[r²SCAN molecular dynamics] F/Si(100) at a coverage of 8.5 atoms/nm² (starting from the clean p(2×2) buckled-dimer surface), one impact of a neutral 25 eV Ar atom, incidence: normal, impact parameters: 0.78 Å (F, 1.4 Å above origin) and 0.24 Å (Si, 0.1 Å below origin), slab temperature: 0 K, depth origin: topmost host atom, positive downward (remark: one trajectory, not a mean): projectile–nearest-atom separation at 68.4 fs = 2.36 Å, projectile–nearest-atom separation at 109.2 fs = 3.44 Å, projectile–nearest-atom separation at 151.1 fs = 3.06 Å, projectile–nearest-atom separation at 235.1 fs = 3.00 Å, projectile–nearest-atom separation at 277.1 fs = 3.52 Å
[TASK on r²SCAN geometries] AlAs (F-43m) with Si on 6.25% of the As sites (1.4×10²¹ cm⁻³), periodic array of neutral dopants, at the undoped r2SCAN lattice, no spin-orbit coupling (remark: not checked against measurements): valence band maximum minus Fermi energy for the pristine crystal with an equal number of holes in the rigid-band picture = 0.232 eV, rigid-band density of states at the Fermi level of the undoped host at the same hole concentration = 8.8e+21 per eV per cm³
[optB88-vdW on rev-vdW-DF2 geometries] clean (101) facet of anatase-phase TiO₂, ordered monolayer of the thiol C7H8S (R-SH → RS* + H*, R = benzyl, H* on a surface anion), 2.58 × 10¹⁴ molecules/cm², 1 per cell (remark: this kind of calculation missed its lab check; such changes were mostly too negative; protons moved, so the layer isn't quite the equation's product): work function shift ΔΦ on coating (vacuum-level step, excluding band bending) = -1.16 eV
[ωB97X-D3(BJ)] transition state for the gas-phase ligand-exchange reaction SiH₃OCH₃ + AlH₃ → SiH₄ + AlH₂(CH₃O), singlet pathway: abs(ν_imag) = 217 cm⁻¹, r_Si–Al (extra reactant–reactant bond) = 2.76 Å, Si–Al Mayer BO (additional inter-reactant bond) = 0.21, Hirshfeld charge of the first reactant fragment = -0.02 e
[r2SCAN meta-GGA] BAs (space group F-43m), (111) surface, 19.3 Å slab, relaxed in the 1×1 cell, cut between atomic planes 2.07 Å apart, with B outermost on one side and As on the other, on the side cut with B outermost, for the As atom 0.42 Å below the outermost atom (remark: may depend on the slab's thickness): vertical shift from the bulk lattice site (positive towards the vacuum) = 0.05 Å, in-plane displacement from the bulk position = 0.00 Å, q_Bader = -0.25 e, shortest arsenic-boron distance = 1.999 Å, local magnetic moment = 0.04 Bohr magnetons
[CCSD(T)//ωB97X-D3(BJ)] protonolysis reaction Rh(CH₃O)₂Cl(g) + CH₃OH(g) → Rh(CH₃O)₃(g) + HCl(g) (remark: the same calculation in ωB97M-V missed its lab check on transition metals' reaction enthalpies): reaction enthalpy ΔHr (298 K) = 49.4 kJ/mol
[RPBE//rev-vdW-DF2] NiCp(NO) adsorbed on Ni-terminated δ-Ni2Si(100) (axes b < a < c) precovered with 2.9 N(CH3)2 per nm², 1.05 nm² cell (remark: the same calculation in rev-vdW-DF2 missed its lab check on clean surfaces; the layer rearranges into a higher form than its reference, and a lower one may exist; an adsorbate's ring lies on the surface, and has nearly left its metal): E_ads (negative if bound) = -0.18 eV, shift in adsorption energy vs. the clean surface (positive if weaker) = 1.16 eV
[r2SCAN meta-GGA] sinoite (Si₂N₂O), P_Si, net spin moment: 1 μB for charge 0, 0 μB for charge -1 (remark: one charge is never the lowest (negative U); it has rearranged away from the named sites): mass-weighted displacement ΔQ between charge states 0 and -1 = 7.01 amu^½ Å, largest atom displacement on changing charge state, 0/-1 = 1.04 Å
[r²SCAN ΔSCF] amorphous Ga-Zn-O with Ga:Zn = 2:1, O atom (neighbours Ga at 1.85 Å (which has 4 O), Ga at 1.86 Å (4 O), Ga at 1.98 Å (4 O)), undefected host, quenched structure no. 7 (remark: not checked against measurements; a learned potential made the glass): ΔBE(O 1s) relative to the O mean in the defect-free film = 0.59 eV
[BEEF-vdW on rev-vdW-DF2 geometries] bare Ag(111), ordered monolayer of the phosphonic acid C6H7O3P (R-PO(OH)2 → RPO3* + H2, R = phenyl), 3.97 molecules per nm², 2 per cell (remark: this kind of calculation missed its lab check; such changes were mostly too negative): ΔΦ = 0.54 eV
[harmonic transition-state theory on optB88-vdW//rev-vdW-DF2] the reaction Ir(CH2CHCH2)3* → Ir(CH2CHCH2)2* + CH2CHCH2* on Ir(211) precovered with 5.5 H per nm², 1.82 nm² cell (remark: the same calculation in rev-vdW-DF2 missed its lab check on clean surfaces' barriers; may be too fast, as any rise to the separated fragments isn't counted): log10 of the rate constant of the forward reaction in s⁻¹ at 200 °C = 10.6, log10 of the rate constant of the forward reaction in s⁻¹ at 300 °C = 11.0, log10 of the rate constant of the forward reaction in s⁻¹ at 400 °C = 11.3
[RPBE on r²SCAN geometries] hexagonal Ti₅Si₃ (space group P6₃/mcm), antimony impurity atoms dissolved, Δμi ≤ 0 and vacancy E_f ≥ 0 as the only bounds on the rich limits, no limits from other compounds (remark: not checked against measurements): equilibrium Ea for interstitial diffusion from the ground-state site, Ti-rich = 4.53 eV, equilibrium Ea for interstitial diffusion from the ground-state site, Si-rich = 2.91 eV